Computed values

| Formula | Symmetry | Method | Remark | Result |
|---|---|---|---|---|
| orthorhombic SrSnGe | Cmcm | r2SCAN, for the best-conducting or the mean polarisation | above a zero of ε1 at 2.67 eV that is too damped to count | lowest plasmon resonance energy (max-conductivity or avg. polarization) 12.30 eV |
| rhombohedral LaLuN₂ | R-3m | HSE06 | - | calculated bandgap 0.84 eV |
| monoclinic sodium azide | Cm | r2SCAN | - | cell volume per atom 14.1 Å3/atom |
| tetragonal Cs₂PdI₆ | I4/mmm | r2SCAN+rVV10 | - | cell volume per atom 40.2 Å3/atom |